DFT results

Within DFT-PBE, Ge2MoSi2W (space group No. 8) (-3% biaxial strain in the (010) plane, other dimensions held) is found to have a density of states within about 0.4 eV of the Fermi level of 0.168 states/eV per atom, an energy relative to the unstrained cell of 42.55 meV/atom and a mean in-plane stress, positive in tension of -16.79 GPa.
C3Ge3Si5Sn (space group No. 156) (+0.5% uniaxial strain along [0001]) was studied in DFT-PBE, where its density of states within about 0.4 eV of the Fermi level equals 0.133 states/eV per atom, its energy relative to the unstrained cell equals 0.307 meV/atom and its uniaxial stress, positive in tension equals 1.229 GPa.